First-principles data

According to r2SCAN+rVV10, the etch step (*NH)SiF2(CH3) + HF(g) + H2O(g) → *NH2 + H2O(g) + SiF3(CH3)(g) (HF breaking the last Si-N back bond, with H2O as the proton's relay) on α-cristobalite SiO<sub>2</sub> cut along the (101) plane and hydroxylated to 4.9 Q³ Si–OH groups per nm² (simulation cell of 1.63 nm²) has a zero-point correction to the activation barrier (from the adsorbed state) of 0.00 eV, a zero-point correction to the transition-state energy (relative to the separated reactants) of 0.19 eV, a zero-point correction to the co-adsorption energy of both molecules before reaction of 0.19 eV and a zero-point correction to the reaction energy (from the separated reactants to the separated products) of 0.07 eV.
According to r2SCAN+rVV10, the reaction Si(SiH3)4(g) → Si(SiH3)3* + SiH3* (dissociative adsorption) at the two atoms of one dimer (bare Ge and bare Ge) on otherwise H-covered Ge(001)-2×1 (2.56 nm² cell) has a zero-point correction to the activation barrier (from the adsorbed state) of -0.01 eV, a zero-point correction to the transition-state energy (relative to the separated reactants) of -0.01 eV, a zero-point correction to the adsorption energy before reaction of 0.00 eV and a zero-point correction to the reaction energy (from the separated reactants to the product) of 0.02 eV.
According to r2SCAN+rVV10, the etch step Cl(g) → Cl (on its neighbour Si), with the surface's Si-Si parted (the first reaction of Cl• near the Si-Si back bond of (*Si)2(*SiH)SiCl) on Si(100)(2×1)-H, one H atop each dimer atom (surface area of 1.18 nm² per cell) (remark: its electronic state is in doubt; the etchant has already bound at the start; the path was followed in a higher electronic state; the saddle may be that of another motion) has a zero-point correction to the activation barrier (from the start of the path) of -0.03 eV.